Simulation summary

Formula  Functional  Result
cubic CoO (100)/monoclinic Ga2O3 (100) junction  r2SCAN+rVV10 with HSE06 band edges  ΔEv (CoO relative to Ga2O3) 2.32 eV; ΔEc (CoO relative to Ga2O3) 1.76 eV
tetragonal Ba2ZrO4 (001)/TiO2 (100) (P4_2/mnm) junction  r2SCAN+rVV10 with HSE06 band edges  ΔEv (Ba2ZrO4 relative to TiO2) 2.14 eV; ΔEc (Ba2ZrO4 relative to TiO2) 3.38 eV
cubic ZnS (110)/monoclinic Bi2O3 (010) junction  r2SCAN+rVV10 with HSE06 band edges  ΔEv (ZnS relative to Bi2O3) 0.165 eV; ΔEc (ZnS relative to Bi2O3) 0.508 eV
orthorhombic SrN6 (113)/tetragonal CuGaS2 (101) junction  r2SCAN+rVV10 with HSE06 band edges  ΔEv (SrN6 relative to CuGaS2) -2.08 eV; ΔEc (SrN6 relative to CuGaS2) 0.647 eV